With r2SCAN+rVV10, we obtain for a C atom (bonded to 3 H and C; 2.9 Å above the adsorbate-free surface's top heavy atom; one of 2 alike) of intact adsorbed AlEt3 on clean GaAs(110) (surface concentration Γ = 0.74 nm⁻²) (remark: partly dissociated, with a bond stretched by over 18%) a shortest bond length C-H of 1.09 Å, a longest bond length C-H of 1.10 Å and a bond length C-C of 1.53 Å.

Calculations on a C atom (in C2H6N; bonded to 3 H and N; one of 2 alike) of the adsorbed product of the step SiMe3(NMe2) → SiMe3* + NMe2* on bare α-quartz SiO2(0001), closed by siloxane bridges (coverage 0.70 per nm²) with r2SCAN+rVV10 (remark: the product may have lower forms) yield a shortest bond length C-H of 1.08 Å, a longest bond length C-H of 1.10 Å, a bond length C-N of 1.46 Å and a height above the adsorbate-free surface's top heavy atom of 2.2 Å.

With r2SCAN+rVV10, we obtain for a C atom (in a molecule with no bond to the surface; bonded to 3 H and N; one of 2 alike) of intact adsorbed SiMe3(NMe2) on Ru(0001) with 1 ML of H in fcc sites (surface concentration Γ = 0.99 nm⁻²) a shortest bond length C-H of 1.09 Å, a longest bond length C-H of 1.10 Å, a bond length C-N of 1.45 Å and a height above the adsorbate-free surface's top heavy atom of 3.7 Å.

Calculations on a C atom (bonded to 3 H and N; C-N 1.47 Å; one of 2 alike) of intact adsorbed Sn(NMe2)4 on F–Si(100)(2×1) with one Si–F bond per dimer atom (surface concentration Γ = 0.85 nm⁻²) with r2SCAN+rVV10 (remark: at best metastable, as a reacted form is lower) yield a shortest bond length C-H of 1.09 Å, a longest bond length C-H of 1.10 Å and a height above the adsorbate-free surface's top heavy atom of 0.3 Å.